Calculated properties

compound; system; functional; remark; stable charge with the Fermi level at the VBM of monolayer MoS2 [e]; stable charge with the Fermi level at the CBM of monolayer MoS2 [e]
V_S near the interface of amorphous SiO₂ deposited on monolayer MoS₂; interface 2, 1.5 Å into the single-layer MoS₂, bonded to 3 Mo; HISS; "one site in one model; shallow levels aren't counted; a nearby site is lower; the defect moves or rebonds away from this site; a broken-symmetry spin state"; 1; -2
V_S near the interface of amorphous HfO₂ deposited on monolayer MoS₂; interface 2, 1.5 Å into the single-layer MoS₂, bonded to 3 Mo; HISS; "one site in one model; shallow levels aren't counted; a broken-symmetry spin state"; 1; -2
O dangling bond (backed by two Al) near the interface of amorphous Al₂O₃ on monolayer MoS₂; in the amorphous Al₂O₃, 2.0 Å away from interface 2; r2SCAN+rVV10; "one site in one model; shallow levels aren't counted"; 0.00; -1
a Mo vacancy near the interface of h-BN on monolayer MoS2; 3.1 Å into the monolayer MoS2 from interface 2, at a site bonded to 6 S; HSE06+D3(BJ); "one site in one model; shallow levels aren't counted; the carrier is trapped on other atoms nearby; a broken-symmetry spin state"; 1; -2